First-principles data

With ωB97M-V//ωB97X-D3(BJ), we obtain for the gas-phase ion-pair formation e⁻ + PCl2(NHMe) → PCl2⁻ + NHMe⁺ (rearranged) + e⁻ (remark: not checked against measurements) a thermochemical reaction threshold ΔE(0 K) of 7.68 eV.
With r²SCAN, we obtain for an In atom (neighbours O at 2.09, 2.12 and 2.13 Å; nearest metal Zn at 2.94 Å; 2.29 Å from the defect) with the most spin in its sphere at an O vacancy holding one H (charge 0; as H on metal; the missing O was bonded to 2 In and 2 Zn; nearest metals Zn at 1.9 Å, Zn at 2.1 Å, In at 2.1 Å, In at 2.3 Å and In at 3.7 Å) in amorphous In-Ga-Zn oxide (In:Ga:Zn = 5:1:6) (remark: not checked against measurements; a learned potential made the glass; this method's Ga and In couplings were 30 to 70% too small in two measured radicals; the isotropic part lacks core polarization; this form is never the stable one in HSE06) a ¹¹⁵In isotropic hyperfine coupling constant of 1744 MHz, a principal hyperfine parameter A_ii of ¹¹⁵In (smallest in magnitude) of 1683 MHz, a ¹¹⁵In A-tensor principal value (middle by absolute value) of 1689 MHz and a largest-magnitude principal value of the ¹¹⁵In hyperfine tensor of 1859 MHz.
Calculations on a bilayer of MoSSe (Se-Mo-S from the bottom) on MoSSe (S-Mo-Se from the bottom) midway between AbA BaB and AbA CbC stacking (sites lettered from the bottom, anions in capitals) with rev-vdW-DF2 (remark: not checked against measurements; sensitive to the choice of valence shells) yield an energy relative to AbA BaB stacking of 26.86 meV per unit cell and an interlayer separation measured between the facing planes of atoms of 3.355 Å.
With LDA, we obtain for anatase TiO₂:Dy (2 Dy replacing Ti, 1 O vacancy, 8-formula-unit cell) (lowest-energy configuration found, zero stress) (remark: the same calculation in r2SCAN+rVV10 missed its lab check; the anatase cell is probably only metastable; the anatase cell is partly reconstructed; these methods wrongly put other TiO2 phases below rutile) an E_rel (rutile reference) of -86.7 meV per formula unit.
With PBEsol ΔSCF on r2SCAN+rVV10 geometries, we obtain for a C atom (in C8H21HfN2; bonded to 2 H, N and C; C-N 1.45 Å, C-C 1.53 Å) of the adsorbed product of the step O-Hf(NEt2)3* → O-HfH(NEt2)2* + EtN=CHMe (earlier: Hf(NEt2)4 binds at O-H and loses NEt2 as HNEt2) on α-cristobalite SiO2(101) with 4.9 single silanols per nm² (coverage 0.61 per nm²) (remark: its lab check passed, but had no case like this; the product may have lower forms) a C 1s core-electron binding energy (CEBE) from the adsorbate-free substrate's vacuum level on a scale anchored to one measured line of 291.21 eV.
With HSE06 on r2SCAN geometries, we obtain for an O atom (neighbours Zn at 1.84 Å (which has 3 O), Zn at 1.94 Å (4 O), Zn at 1.95 Å (4 O); 2.95 Å from the defect) at an O vacancy (charge +1; the missing O was bonded to 1 Ga and 3 Zn; nearest metals Ga at 1.7 Å, Zn at 1.7 Å, Zn at 2.2 Å, Zn at 2.6 Å and Zn at 2.9 Å) in amorphous In-Ga-Zn oxide (In:Ga:Zn = 1:1:4) (remark: a learned potential made the glass; this form is never the stable one in HSE06) a spin-up minus spin-down s-electron count in the atomic PAW sphere of 0.003 electrons and a p spin population ρ_p inside the atom's PAW sphere of 0.066 electrons.
With r²SCAN, we obtain for V_O with added N near the a-Al₂O₃/a-InGaZnO₄ interface (at a depth of 6.4 Å in amorphous InGaZnO₄ from interface 1) (remark: one site in one model; shallow levels aren't counted; includes a wider rearrangement of the stack) a stable charge state q at E_F = E_V (amorphous InGaZnO₄) of 3 e and an equilibrium defect charge in the n-type limit, E_F = E_C of amorphous InGaZnO₄ of -1 e.
Calculations on Hf₀.₅Zr₀.₅O₂ in the tetragonal P42/nmc structure with La replacing 6.25% of the cations, charge-balanced by vacancies on 1.56% of the O sites (on a (111) polar-phase template at -2% epitaxial strain, in its own energetically favored orientation, one Hf₁₅Zr₁₅La₂O₆₃ quasirandom configuration) with GGA-PBEsol (remark: the same calculation in r2SCAN+rVV10 missed its lab check; the tetragonal cell is distorted, and is tetragonal only on average) yield a total energy difference with respect to the Pca2_1 ferroelectric film of -14.7 meV per formula unit.
With r2SCAN-D4/SMD//B3LYP-D4 with no outer waters, we obtain for the aqueous equilibrium [LaF5]²⁻ + F⁻ ⇌ [LaF6]³⁻ (remark: the same calculation in ωB97M-V/SMD missed its lab check; the method's mean absolute error on like measurements is 8.8 log units) a base-10 logarithm of the binding constant K at 25 °C of 5.5.
Calculations on a Be vacancy defect (Vac_Be) in wurtzite BeO (P6₃mc) (most favourable atomic arrangement for each defect charge) with HSEsol (remark: not checked against measurements) yield an algebraically smallest eigenvalue of P_ij, the elastic dipole tensor, in the -2 charge state with E_F at the valence-band edge (positive if the crystal expands) of -2.4 eV, a middle eigenvalue of the elastic dipole tensor, charge state -2, E_F at the valence band maximum (positive for lattice expansion) of 12.2 eV and a largest elastic dipole eigenvalue at charge -2, Fermi energy at the valence-band maximum (positive if the lattice expands) of 12.2 eV.
Calculations on a (110)-oriented SrTiO₃/CaHfO₃ perovskite superlattice (1 and 1 cation planes in turn, stress-free, space group Ccc2, pseudocubic axes a ≤ b, single domain at 0 K and fixed strain) with r2SCAN+rVV10 with PBEsol's Born charges and ε∞ (remark: this method missed its lab check; the cell is polar, so this may be a frozen ferroelectric's response; omits the quantum motion that keeps real SrTiO3 non-polar) yield a lowest eigenvalue of ε(0) of 22.3, an intermediate principal static relative permittivity of 37.1 and a maximum static dielectric eigenvalue ε_max of 41.8.
With vdW-DF2, we obtain for SiH₃Cl adsorbate on a clean RuAl(110) substrate (coverage 1.00 per nm², reacted: split into SiH (on Ru), 2 × H (on Ru) and Cl (on Al and Ru), 2 Si-H and 1 Si-Cl bonds opened) (remark: the same calculation in r2SCAN+rVV10 missed its lab check; other products may be lower) a reactive chemisorption energy, gas-phase reference (negative = exothermic) of -2.07 eV.
Calculations on gaseous SnMe3(OSiH3)⁺ (doublet, cation of: trimethyl(siloxo)tin) with ωB97X-D3(BJ) yield a largest carbon–tin–oxygen bond angle of 114 °.
Calculations on a missing N atom near the SiO₂-on-Si₃N₄ interface (d = 3.6 Å from interface 2 into a-Si₃N₄, local coordination 3 × Si) with HSE (remark: one site in one model; not converged with the cell's size; this method missed its lab check; includes rebonding) yield an optical (vertical) transition level ε_opt(+1→0) with respect to the valence band maximum of amorphous Si₃N₄ of 3.33 eV, a relaxation energy after the vertical transition from charge +1 to 0 of 1.71 eV, an optical (vertical) transition level ε_opt(0→+1) with respect to the valence band maximum of amorphous Si₃N₄ of 0.39 eV, a relaxation energy after the vertical transition from charge 0 to +1 of 1.23 eV and a configuration coordinate displacement ΔQ for the +1/0 transition of 5.2 amu^½ Å.
Calculations on the polar Pca2₁ phase of ZrO₂ with 3.12 cat.% Zn and 3.12 cat.% Mo (at zero stress, single quasirandom Zr₃₀ZnMoO₆₄ supercell without domain walls, tensor axes: 1 long axis, 3 along P (P = 0 in fluorite)) with r2SCAN+rVV10 (remark: not checked against measurements) yield a piezoelectric strain coefficient d33 of -2.8 pm/V, a piezoelectric strain coefficient d31 of -5.8 pm/V, a piezoelectric strain coefficient d32 of -3.4 pm/V, a piezoelectric strain coefficient d15 of -4.1 pm/V, a piezoelectric strain coefficient d24 of 9.0 pm/V and an effective piezoelectric coefficient d33,f of a clamped film along c of -5.37 pm/V.
With ωB97M(2)//PBE0-D3(BJ), we obtain for the gas-phase reaction SnMe3(OH) → SnMe2(OH) + Me a BDE at 298 K of 293.3 kJ/mol.